Simulation summary

Q: What does r2SCAN give for monoclinic V8C3N2 (C2/m, no. 12)?
A: The worst-axis ρ0λ is 16.4 ×10⁻¹⁶ Ω m².

Task: estimate the r²SCAN+rVV10 result for orthorhombic CsLuFeS3 (Cmcm, no. 63).
Answer: magnitude of the Lu quadrupole coupling constant 592 MHz, position of the highest-frequency peak in the lutetium NQR spectrum 122 MHz, principal component of the electric field gradient at the iron site 16.1 ×10²¹ V/m² and (Vxx − Vyy)/Vzz at the Fe site 0.31